DFT results

Zn2Cd4Te5Se (space group Cm) by r2SCAN => electron effective mass 0.10 m0
ordered In<sub>0.5</sub>Ga<sub>0.5</sub>S<sub>0.5</sub>Se<sub>0.5</sub> (space group Pm, monoclinic) by rVV10 => electron effective mass 0.08 m0
Ba<sub>2</sub>GeO<sub>4</sub> (dibarium germanate) (space group Ama2, orthorhombic) by LDA => electron effective mass 0.39 m0
LiScAlBiO6 (space group R3) by r2SCAN => electron effective mass 0.48 m0
Zr<sub>2</sub>TiS<sub>3</sub>H<sub>3</sub>Br<sub>3</sub> (space group Cm, monoclinic) by rSCAN => electron effective mass 1.38 m0
ordered LiSn<sub>0.5</sub>Ge<sub>0.5</sub>Br<sub>3</sub> (space group R3, rhombohedral) by LDA => electron effective mass 0.81 m0
ZnInAlTe<sub>4</sub> (space group I-4, tetragonal) by HLE17 => electron effective mass 0.20 m0
CdThBr<sub>6</sub> (space group C2/m, monoclinic) by LDA (VWN) => electron effective mass 0.49 m0
Cd<sub>6</sub>ZnTe<sub>7</sub> (space group R3m, rhombohedral) by r2SCAN => electron effective mass 0.10 m0
KAgF2 (space group P63/mmc) by optB88-vdW => electron effective mass 0.56 m0
Cs5AuO2Se (space group P4/mmm) by LDA => electron effective mass 0.90 m0
Ga<sub>2</sub>AlP<sub>2</sub>As (space group Imm2, orthorhombic) by LDA (remark: doubtful) => electron effective mass 0.36 m0
Pb<sub>3</sub>CdS<sub>2</sub>Se<sub>2</sub> (space group R-3m, rhombohedral) by PBEsol => electron effective mass 0.21 m0
Al6Si5 (space group R-3c) by r2SCAN => electron effective mass 0.25 m0
CdPbO<sub>3</sub> (space group R-3, rhombohedral) by HSE06 => electron effective mass 0.16 m0
Sb<sub>3</sub>AlNAs<sub>3</sub> (space group Cm, monoclinic) by r2SCAN (remark: doubtful: it relaxed to a cell whose proportions differ from the given one's by over 8%) => electron effective mass 0.31 m0